Computed values

Formula & System & Functional & Remark & Result \\
\hline
clean (0001) facet of Ru & reaction Ru(EtCp)(NC4H4) → Ru(EtCp)* + NC4H4* (Ru(EtCp)(NC4H4) = (ethylcyclopentadienyl)(pyrrolyl)ruthenium) at a full inhibitor layer of acetylacetone (enol) (bound by Hacac → C5H7O2* + ½ H2; 2.5 per nm²), slab cell with a surface area of 1.57 nm² & rev-vdW-DF2//r²SCAN+rVV10 & not checked against measurements; the inhibitors move aside, over an unknown barrier & E(adsorbed products) − E(separated reactants) 0.99 eV \\
HCHO* dissociation to HCO* + H* at the (111) surface of molybdenum & - & RPBE//rev-vdW-DF2 & not checked against measurements & Δ$_r$E for separately adsorbed species 0.05 eV \\